Computed values

(001) Ce2CoIn8 surface (space group P4/mmm), outermost layer 2 In, subsurface CeIn
functional: r²SCAN
work function: 4.16 eV